Simulation summary

- YScGa [P4/nmm], (100) surface, 6.4 Å film: DFT (PBEsol) average DOS within approximately ±0.2 eV of the Fermi level 1.605 states/eV per atom
- monoclinic Y₅ZrSb₆(010) [C2/m, #12], 12.8 Å film: rev-vdW-DF2 average DOS within approximately ±0.2 eV of the Fermi level 0.360 states/eV per atom
- tetragonal Ag₂Al(101) [P4/nmm, #129], 11.1 Å film: DFT (PBEsol) average DOS within approximately ±0.2 eV of the Fermi level 0.353 states/eV per atom
- tetragonal Ir₂Pt(100) [I4/mmm, #139], 9.6 Å film: r2SCAN meta-GGA average DOS within approximately ±0.2 eV of the Fermi level 1.352 states/eV per atom
- monoclinic TaNi₄Ga [C2/m, #12]: HSEsol average DOS within approximately ±0.2 eV of the Fermi level 0.314 states/eV per atom
- tetragonal LaNi₄Zn₂ [I4/mmm, #139]: r2SCAN meta-GGA average DOS within approximately ±0.2 eV of the Fermi level 0.679 states/eV per atom
- tetragonal Pd₂AgCu₃ [P4/mmm, #123]: r2SCAN meta-GGA average DOS within approximately ±0.2 eV of the Fermi level 0.228 states/eV per atom
- Sc2NiIn2Sn4 [Cmmm], (100) surface, 8.5 Å film: DFT-LDA average DOS within approximately ±0.2 eV of the Fermi level 0.680 states/eV per atom
- tetragonal Hf₂AgCu(110) [P4mm, #99], 14.1 Å film: r2SCAN+SOC average DOS within approximately ±0.2 eV of the Fermi level 0.625 states/eV per atom
- tetragonal EuGa₄(100) [I4/mmm, #139], 4.3 Å film: HISS average DOS within approximately ±0.2 eV of the Fermi level 0.359 states/eV per atom, spin polarization P close to the Fermi level 19.88 %, maximum atom-resolved spin moment 7.027 μ_B
- BaRu2Ge2 [Fddd], (010) surface, 15.7 Å film: r2SCAN meta-GGA average DOS within approximately ±0.2 eV of the Fermi level 0.514 states/eV per atom
- tetragonal WRhPt(110) [I4mm, #107], 3.9 Å film: DFT-LDA (remark: doubtful) average DOS within approximately ±0.2 eV of the Fermi level 0.986 states/eV per atom
- Fe5Pt2PdNi2 [P4/mmm]: r2SCAN meta-GGA average DOS within approximately ±0.2 eV of the Fermi level 0.618 states/eV per atom, spin polarization P close to the Fermi level -53.31 %, maximum atom-resolved spin moment 3.159 μ_B
- TiAl3N4 [I4/mmm], (100) surface, 4.1 Å film: HSE03 average DOS within approximately ±0.2 eV of the Fermi level 0.262 states/eV per atom
- orthorhombic ZrAgAl [Cmcm, #63]: HSE06 hybrid DFT average DOS within approximately ±0.2 eV of the Fermi level 0.362 states/eV per atom
- orthorhombic Ni₅Ge(010) [Cmmm, #65], 5.2 Å film: PBEsol+SOC average DOS within approximately ±0.2 eV of the Fermi level 1.248 states/eV per atom, maximum atom-resolved spin moment 0.355 μ_B, maximum on-site orbital magnetic moment (absolute value) 0.034 μ_B
- hexagonal CrRh₂(101̄0) [P6₃/mmc, #194], 4.6 Å film: r2SCAN meta-GGA (remark: doubtful) average DOS within approximately ±0.2 eV of the Fermi level 1.188 states/eV per atom, spin polarization P close to the Fermi level 6.27 %, maximum atom-resolved spin moment 3.208 μ_B
- monoclinic Ti₂W₂C₃(010) [C2/m, #12], 7.6 Å film: r2SCAN+SOC average DOS within approximately ±0.2 eV of the Fermi level 0.556 states/eV per atom
- RuIrPd [P3m1], (11-20) surface, 8.1 Å film: rev-vdW-DF2 average DOS within approximately ±0.2 eV of the Fermi level 1.349 states/eV per atom
- CaPdBi [F-43m], (110) surface, 7.1 Å film: MS-PBEl average DOS within approximately ±0.2 eV of the Fermi level 0.769 states/eV per atom
- monoclinic MoVSe₂Te₂ [Pm, #6], two-dimensional crystal, 3 layers: optB86b-vdW average DOS within approximately ±0.2 eV of the Fermi level 0.672 states/eV per atom, spin polarization P close to the Fermi level -17.64 %, maximum atom-resolved spin moment 0.594 μ_B
- MoPd7 [I4/mmm], (100) surface, 9.7 Å film: DFT (PBEsol) average DOS within approximately ±0.2 eV of the Fermi level 1.050 states/eV per atom
- rhombohedral PtPdNi₂ [R3̄m, #166]: WC average DOS within approximately ±0.2 eV of the Fermi level 1.501 states/eV per atom, Fermi-surface average of v_F 2.942 10⁵ m/s, spin polarization P close to the Fermi level -73.31 %, maximum atom-resolved spin moment 0.797 μ_B
- rhombohedral VMo₆ [R3̄m, #166]: DFT-LDA average DOS within approximately ±0.2 eV of the Fermi level 0.523 states/eV per atom
- trigonal Zr₂Pd₃NiAl₂(112̄0) [P3m1, #156], 8.4 Å film: SOGGA average DOS within approximately ±0.2 eV of the Fermi level 0.691 states/eV per atom
- CaPt2GeSi [P4/nmm], (100) surface, 12.7 Å film: vdW-DF3-opt2 average DOS within approximately ±0.2 eV of the Fermi level 0.367 states/eV per atom
- Ti2MoNi [P4/mmm], (110) surface, 6.6 Å film: v2-sregTM average DOS within approximately ±0.2 eV of the Fermi level 1.162 states/eV per atom
- hexagonal niobium(IV) sulfide [P6̄m2, #187], two-dimensional crystal, 4 layers: HSEsol average DOS within approximately ±0.2 eV of the Fermi level 0.740 states/eV per atom
- Ni7Cu2 [P-31m], (11-20) surface, 6.4 Å film: r2SCAN meta-GGA average DOS within approximately ±0.2 eV of the Fermi level 0.921 states/eV per atom, spin polarization P close to the Fermi level -65.05 %, maximum atom-resolved spin moment 0.838 μ_B
- tetragonal YSc₂Ni₃(110) [P4/mmm, #123], 6.8 Å film: DFT (PBEsol) (remark: doubtful) average DOS within approximately ±0.2 eV of the Fermi level 0.747 states/eV per atom
- tetragonal YbFe₂Ge₂ [I4/mmm, #139]: DFT (PBEsol) (remark: doubtful) average DOS within approximately ±0.2 eV of the Fermi level 1.631 states/eV per atom, spin polarization P close to the Fermi level -40.53 %
- La₂Pd₆P, (0001) surface slab, about 11 Å thick (on the ordered crystal's own axes), with Pt for the outermost Pd: WC (remark: doubtful) average DOS within approximately ±0.2 eV of the Fermi level 0.517 states/eV per atom